Calculated properties

formula, symmetry, system, method, remark, result, experiment
L12 CoNi₃, -, (001) plane strained biaxially by +1.6%, PET-OMat-S (machine-learned potential), -, strain energy 3.866 meV atom⁻¹; average in-plane stress (σxx + σyy)/2 (tensile > 0) 3.434 GPa, -
Cd₅Se₈Sn₃, "R3̄m, #166", (0001) plane strained biaxially by -3%, PET-OMat-S (machine-learned potential), without LO-TO splitting, top zone-centre optical mode 153 cm⁻¹, -
orthorhombic KNbO₃, -, -, LDA, -, direction-averaged optical dielectric constant 5.385; orientationally averaged refractive index in the long-wavelength limit 2.321, "electronic permittivity 4.5 (single crystal, at 1060 nm, square of refractive index at 1.06 um), refractive index 2.33 (at 633 nm)"
Ag₄Cu, "Immm, #71", -, PET-MAD-S 1.6 (machine-learned potential), without LO-TO splitting, top zone-centre optical mode 161 cm⁻¹, -
Cu₂Hf₃Rh₄Zr₃, "I4/mmm, #139", -, vdW-DF-cx, -, electronic DOS in a window of about ±0.4 eV centered on the Fermi energy 0.822 states/eV per atom, -
BiCa₂LaO₆, "R3̄, #148", -, SevenNet-l3i5 (machine-learned potential), -, softest optical mode frequency at q = 0 (negative if unstable) 114.1 cm⁻¹, -
Al₅As₂BiP₂, "R3m, #160", -, r2SCAN+D3(BJ)-ATM, -, cell volume per atom 23 Å³/atom, -
S₂Se₄Sn₂Zr, "P3m1, #156", -, r2SCAN+D3(BJ), -, lattice parameter a 3.764 Å; cell parameter along the c axis 18.34 Å; density 5.229 g/cc; average nearest-neighbor distance 2.647 Å, -